Computed values

An O atom (bonded to 3 Ga; 2.72 Å from the defect) at an O vacancy (charge +2; the missing O was bonded to 2 Ga and 1 Zn; nearest metals Zn at 2.3 Å, Ga at 2.9 Å, Ga at 2.9 Å, Zn at 3.0 Å and Zn at 3.2 Å) in amorphous gallium-zinc oxide (1:5 Ga:Zn) was studied in HSE06 on r2SCAN geometries (remark: such values missed their lab check; a learned potential made the glass; includes a lasting rearrangement of the glass), where its nuclear quadrupole coupling constant C_Q of ¹⁷O equals 5.79 MHz. An O atom (bonded to 3 Ga; 2.66 Å from the defect) at an O vacancy with one H 2.9 Å away (charge -1; as H on metal; the missing O was bonded to 3 Ga; the metals nearest to the vacant site are Ga at 1.6 Å, Ga at 1.6 Å, Ga at 2.1 Å, Ga at 3.4 Å and Ga at 3.4 Å) in amorphous Ga-Zn oxide (Ga:Zn = 5:1) was studied in HSE06 on r2SCAN geometries (remark: such values missed their lab check; a learned potential made the glass; metals trap two of the electrons), where its nuclear quadrupole coupling constant C_Q of ¹⁷O equals 4.72 MHz. Within r2SCAN with semicore states, an O atom (bonded to 2 In and 1 Ga at 1.87 to 2.11 Å) in amorphous indium-gallium oxide (2:1 In:Ga) (quenched sample no. 6, free of defects) (remark: such values missed their lab check; a learned potential made the glass) is found to have a nuclear quadrupole coupling constant C_Q of ¹⁷O of 4.54 MHz. An O atom (bonded to 2 Ga and 1 Zn; 3.78 Å from the defect) at interstitial H (charge +1; as a hydroxyl; nearest metals Zn at 2.3 Å, Zn at 2.4 Å, Ga at 2.5 Å, Zn at 2.6 Å and Ga at 2.7 Å) in amorphous InGaZnO_x (In/Ga/Zn molar ratio 1/3/6) was studied in LAK on r2SCAN geometries (remark: such values missed their lab check; a learned potential made the glass), where its nuclear quadrupole coupling constant C_Q of ¹⁷O equals 5.03 MHz. Within DFT-r2SCAN, an O atom (bonded to 4 In; 3.45 Å from the defect) at an O vacancy holding one H (charge +1; as H on metal; the missing O was bonded to 2 In and 1 Ga; nearest metals Ga at 1.7 Å, In at 2.1 Å, In at 2.3 Å, Ga at 3.4 Å and Ga at 3.5 Å) in amorphous indium-gallium oxide (1:2 In:Ga) (remark: such values missed their lab check; a learned potential made the glass) is found to have a nuclear quadrupole coupling constant C_Q of ¹⁷O of 4.86 MHz and an EFG asymmetry parameter η of 0.13. An O atom (bonded to 4 Zn; 3.43 Å from the defect) at interstitial H (charge +1; as a hydroxyl; nearest metals Ga at 2.5 Å, Zn at 2.6 Å, Zn at 2.7 Å, Ga at 2.8 Å and Zn at 3.0 Å) in amorphous gallium-zinc oxide (1:2 Ga:Zn) was studied in HSE06 on r2SCAN geometries (remark: such values missed their lab check; a learned potential made the glass; includes a lasting rearrangement of the glass), where its nuclear quadrupole coupling constant C_Q of ¹⁷O equals -1.13 MHz. Within DFT-r2SCAN, an O atom (bonded to 3 Ga; 2.63 Å from the defect) at an O vacancy holding two H (charge +2; as one H on metal and a hydroxyl; the missing O was bonded to 2 Ga and 1 Zn; nearest metals Ga at 1.9 Å, Ga at 2.2 Å, Zn at 2.6 Å, Ga at 3.0 Å and Ga at 3.6 Å) in amorphous In-Ga-Zn oxide (In:Ga:Zn = 1:4:1) (remark: such values missed their lab check; a learned potential made the glass) is found to have a nuclear quadrupole coupling constant C_Q of ¹⁷O of 5.15 MHz and an EFG asymmetry parameter η of 0.50. An O atom (bonded to 3 In and 1 Ga; 3.10 Å from the defect) at an O vacancy (charge 0; the missing O was bonded to 2 Ga and 1 Zn; nearest metals Ga at 1.5 Å, Ga at 1.7 Å, Zn at 2.1 Å, Ga at 3.2 Å and In at 3.5 Å) in amorphous InGaZnO_x (In/Ga/Zn molar ratio 10/1/1) was studied in DFT-r2SCAN (remark: such values missed their lab check; a learned potential made the glass; it may ionize in a larger cell), where its nuclear quadrupole coupling constant C_Q of ¹⁷O equals -2.39 MHz and its EFG asymmetry parameter η equals 0.70. An O atom (bonded to 4 Zn; 2.48 Å from the defect) at two interstitial H from a split H2 (charge 0; as one H on metal and a hydroxyl; the metals nearest to either H are Zn at 1.6 Å, Zn at 2.3 Å, Zn at 2.4 Å, Zn at 2.4 Å and Zn at 2.6 Å) in amorphous indium-zinc oxide (1:3 In:Zn) was studied in LAK on r2SCAN geometries (remark: such values missed their lab check; a learned potential made the glass), where its nuclear quadrupole coupling constant C_Q of ¹⁷O equals -1.05 MHz. An O atom (bonded to 2 Ga and 2 Zn at 1.86 to 2.10 Å) in amorphous gallium-zinc oxide (1:1 Ga:Zn) (quenched sample no. 7, free of defects) was studied in LAK on r2SCAN geometries (remark: such values missed their lab check; a learned potential made the glass; the sign means little, as η is near 1), where its nuclear quadrupole coupling constant C_Q of ¹⁷O equals 2.18 MHz. An O atom (neighbours Zn at 1.94 Å (which has 4 O), Zn at 1.98 Å (4 O), Zn at 2.02 Å (4 O), In at 2.13 Å (4 O); 2.59 Å from the defect) at an O vacancy holding two H (charge 0; as two H on metals; the missing O was bonded to 1 In and 3 Zn; nearest metals Zn at 1.8 Å, In at 1.8 Å, Zn at 2.2 Å, Zn at 2.7 Å and In at 3.2 Å) in amorphous indium-zinc oxide (1:2 In:Zn) was studied in LAK on r2SCAN geometries (remark: such values missed their lab check; a learned potential made the glass), where its nuclear quadrupole coupling constant C_Q of ¹⁷O equals -3.14 MHz and its EFG asymmetry parameter η equals 0.41. Within LAK on r2SCAN geometries, an O atom (bonded to 4 Zn; 2.99 Å from the defect) at an O vacancy holding one H (charge -1; as H on metal; the missing O was bonded to 1 In and 3 Zn; nearest metals Zn at 1.8 Å, Zn at 2.0 Å, Zn at 2.2 Å, In at 2.7 Å and Zn at 3.0 Å) in amorphous In-Zn oxide (In:Zn = 1:5) (remark: such values missed their lab check; a learned potential made the glass; it may ionize in a larger cell; metals trap two of the electrons, and in HSE06 such forms are almost never as stable as charge +1; includes a lasting rearrangement of the glass) is found to have a nuclear quadrupole coupling constant C_Q of ¹⁷O of -1.99 MHz. An O atom (bonded to 2 Ga and 1 Zn; to 2 Ga and 2 Zn without the defect; 2.07 Å from the defect) at an O vacancy (charge +2; the missing O was bonded to 2 Ga and 1 Zn; nearest metals Zn at 2.1 Å, Ga at 2.3 Å, Ga at 2.9 Å, Ga at 3.0 Å and Zn at 3.7 Å) in amorphous InGaZnO_x (In/Ga/Zn molar ratio 1/2/1) was studied in HSE06 on r2SCAN geometries (remark: such values missed their lab check; a learned potential made the glass), where its nuclear quadrupole coupling constant C_Q of ¹⁷O equals 6.19 MHz. An O atom (of a hydroxyl; neighbours In at 2.17 Å (which has 6 O), In at 2.20 Å (6 O); H at 0.972 Å; 0.97 Å from the defect) at interstitial H (charge -1; as a hydroxyl; nearest metals In at 2.4 Å, In at 2.6 Å, In at 2.8 Å, In at 2.8 Å and In at 3.5 Å) in amorphous indium-gallium oxide (3:1 In:Ga) was studied in HSE06 on r2SCAN geometries (remark: such values missed their lab check; a learned potential made the glass; it may ionize in a larger cell; metals trap two of the electrons, and in HSE06 such forms are almost never as stable as charge +1; includes a lasting rearrangement of the glass; the sign means little, as η is near 1), where its nuclear quadrupole coupling constant C_Q of ¹⁷O equals -6.02 MHz and its EFG asymmetry parameter η equals 0.95. Within LAK on r2SCAN geometries, an O atom (bonded to 2 Ga and 1 Zn at 1.86 to 1.93 Å) in amorphous In-Ga-Zn oxide (In:Ga:Zn = 1:1:2) (defect-free, quenched sample 8) (remark: such values missed their lab check; a learned potential made the glass) is found to have a nuclear quadrupole coupling constant C_Q of ¹⁷O of 4.89 MHz. Within LAK on r2SCAN geometries, an O atom (bonded to 3 Ga; 2.53 Å from the defect) at interstitial H (charge -1; as H on metal; nearest metals Ga at 1.6 Å, Ga at 1.8 Å, Ga at 2.8 Å, Ga at 2.9 Å and Ga at 3.0 Å) in amorphous-phase Ga$_2$O$_3$ (remark: such values missed their lab check; a learned potential made the glass; usually not the lowest form at this charge) is found to have a nuclear quadrupole coupling constant C_Q of ¹⁷O of 4.94 MHz. An O atom (bonded to 3 Ga; 1.55 Å from the defect) at an O vacancy with two H 3.4 and 5.8 Å away (charge +2; as one H on metal and a hydroxyl; the missing O was bonded to 2 Ga and 1 Zn; the metals nearest to the vacant site are Ga at 1.7 Å, Ga at 2.0 Å, Zn at 2.2 Å, Ga at 3.3 Å and Zn at 3.4 Å) in amorphous gallium-zinc oxide (2:1 Ga:Zn) was studied in LAK on r2SCAN geometries (remark: such values missed their lab check; a learned potential made the glass; includes a lasting rearrangement of the glass), where its nuclear quadrupole coupling constant C_Q of ¹⁷O equals 6.51 MHz. An O atom (bonded to 1 In and 3 Zn; 2.85 Å from the defect) at an O vacancy (charge 0; the missing O was bonded to 1 In, 1 Ga and 2 Zn; nearest metals Zn at 1.6 Å, Zn at 1.6 Å, In at 2.0 Å, Ga at 2.3 Å and Zn at 3.3 Å) in amorphous InGaZnO_x (In/Ga/Zn molar ratio 2/1/3) was studied in HSE06 on r2SCAN geometries (remark: such values missed their lab check; a learned potential made the glass), where its nuclear quadrupole coupling constant C_Q of ¹⁷O equals 1.49 MHz. Within LAK on r2SCAN geometries, an O atom (bonded to 3 Ga; 2.59 Å from the defect) at an O vacancy (charge +2; the missing O was bonded to 2 Ga and 1 Zn; nearest metals Ga at 1.7 Å, Ga at 2.3 Å, Zn at 2.5 Å, Ga at 3.4 Å and Zn at 3.7 Å) in amorphous InGaZnO_x (In/Ga/Zn molar ratio 2/3/1) (remark: such values missed their lab check; a learned potential made the glass; includes a lasting rearrangement of the glass) is found to have a nuclear quadrupole coupling constant C_Q of ¹⁷O of 5.49 MHz. Within DFT-r2SCAN, an O atom (bonded to 2 Ga and 1 Zn; 3.43 Å from the defect) at an O vacancy with one H 2.3 Å away (charge -1; as H on metal; the missing O was bonded to 2 In and 2 Zn; the metals nearest to the vacant site are Zn at 1.6 Å, In at 1.8 Å, Zn at 1.9 Å, In at 2.3 Å and Ga at 3.4 Å) in InGaZnO$_4$ (amorphous, quench rate = 270 K/ps) (remark: such values missed their lab check; a learned potential made the glass; it may ionize in a larger cell; metals trap two of the electrons, and in HSE06 such forms are almost never as stable as charge +1) is found to have a nuclear quadrupole coupling constant C_Q of ¹⁷O of 5.74 MHz and an EFG asymmetry parameter η of 0.79. An O atom (bonded to 4 In; 3.34 Å from the defect) at an O vacancy (charge 0; the missing O was bonded to 1 In, 2 Ga and 1 Zn; nearest metals Ga at 1.6 Å, Ga at 1.6 Å, In at 2.2 Å, Zn at 2.4 Å and In at 3.7 Å) in amorphous In-Ga-Zn oxide (In:Ga:Zn = 2:1:1) was studied in LAK on r2SCAN geometries (remark: such values missed their lab check; a learned potential made the glass; the sign means little, as η is near 1), where its nuclear quadrupole coupling constant C_Q of ¹⁷O equals 1.73 MHz. Within HSE06 on r2SCAN geometries, an O atom (bonded to 2 In, 1 Ga and 1 Zn; 2.48 Å from the defect) at an O vacancy with one H 2.3 Å away (charge -1; as H on metal; the missing O was bonded to 2 In and 2 Ga; the metals nearest to the vacant site are In at 1.8 Å, Ga at 2.2 Å, In at 2.4 Å, Ga at 2.4 Å and In at 2.8 Å) in amorphous InGaZnO_x (In/Ga/Zn molar ratio 3/2/1) (remark: such values missed their lab check; a learned potential made the glass; metals trap two of the electrons, and in HSE06 such forms are almost never as stable as charge +1) is found to have a nuclear quadrupole coupling constant C_Q of ¹⁷O of -3.41 MHz. An O atom (bonded to 2 In and 2 Zn; to 2 In and 1 Zn without the defect; 3.06 Å from the defect) at an O vacancy holding one H (charge +1; as H on metal; the missing O was bonded to 1 In, 1 Ga and 1 Zn; nearest metals Ga at 1.7 Å, In at 2.3 Å, Zn at 2.4 Å, In at 3.3 Å and Zn at 3.3 Å) in amorphous InGaZnO_x (In/Ga/Zn molar ratio 2/1/2) was studied in LAK on r2SCAN geometries (remark: such values missed their lab check; a learned potential made the glass), where its nuclear quadrupole coupling constant C_Q of ¹⁷O equals -1.95 MHz. An O atom (bonded to 3 Ga; 3.85 Å from the defect) at interstitial H (charge -1; as a hydroxyl; nearest metals Ga at 2.5 Å, Ga at 2.5 Å, Ga at 2.6 Å, Ga at 2.6 Å and Ga at 3.0 Å) in amorphous indium-gallium oxide (1:5 In:Ga) was studied in LAK on r2SCAN geometries (remark: such values missed their lab check; a learned potential made the glass; metals trap two of the electrons, and in HSE06 such forms are almost never as stable as charge +1), where its nuclear quadrupole coupling constant C_Q of ¹⁷O equals 3.10 MHz.